Calculated properties

With HSE06+MBD-FI (on r²SCAN+rVV10's structures), we obtain for monoclinic iron vanadium selenide (Fe2VSe3) [P21/m] (scheme: MBD-FI, parts: layers) a HSE06+MBD-FI exfoliation energy of 21.15 meV/Å^2.
Calculations on the (001) surface of Sn4OF6 [P212121] with DFT-r2SCAN yield a surface energy σ of 0.17 J/m².
With RPBE, we obtain for the (211) surface of SrCd4Sn2 [P42/mnm] (remark: relaxed again to a volume 9% larger than its try's) a C adsorption energy (RPBE) of 3.86 eV.
Calculations on monoclinic scandium nickel germanide (Sc3NiGe3) [C2/m] with DFT-r2SCAN yield an atomic volume of 17.6 Å³ per atom.
Calculations on monoclinic Al4Ni13Sb2Si2O28 [C2/m] with r²SCAN+U yield a K_0 of 172 GPa.
Calculations on Ti11B24As [R-3m] with DFT-r2SCAN yield a D_calc of 4.58 g/cm3, a formation energy with respect to competing phases of 143 meV/atom, a cohesive energy E_c of 6.53 eV per atom and a density of states at the Fermi energy of 0.10 per eV per atom.
With DFT-r2SCAN, we obtain for tetragonal Hf3Pd5 intermetallic [P4/mmm] an elastic shear modulus of 56 GPa and a tensile modulus of 152 GPa.
Calculations on a S interstitial (S_i) in hexagonal gadolinium yttrium oxide (GdYO2) [P63/mmc] with DFT-r2SCAN yield an E_b of one added S atom of 1.64 eV, a volume occupied by a single inserted S atom of 10.0 Å³ and a difference in total cell magnetic moment (with minus without one interstitial S atom) of 0.69 μ_B.
With r²SCAN+D4, we obtain for a (111) slab of monoclinic As2TeSe6 [C2/m] a surface energy σ of 0.20 J/m².
Calculations on rhombohedral cesium iridium oxide (Cs3Ir2O8) [R-3m] with DFT-r2SCAN yield a D_calc of 5.46 g/cm3, a formation energy with respect to competing phases of 79 meV/atom, a cohesive energy E_c of 4.09 eV per atom and a density of states at the Fermi energy of 0.59 per eV per atom.
Calculations on antiperovskite AlLa3N [Pm-3m] with a learned potential, Reuss's bound at 300 K, on a structure that the potential relaxed and DFT didn't yield a Reuss bulk modulus at 300 K from a machine-learning interatomic potential of 74.1 GPa.
With DFT-r2SCAN, we obtain for tetragonal scandium tantalum nitride (ScTaN2) [P4/mmm] an atomic volume of 10.8 Å³ per atom.